Computed values

calcite (calcium carbonate), +3% axial strain in the [0001] direction
functional: DFT-LDA
hole mass (harmonic mean over directions): 2.310 m_e

ScAlN2 (space group P-4m2)
functional: DFT (PBEsol)
remark: without LO-TO splitting
highest zone-center phonon frequency: 656 cm-1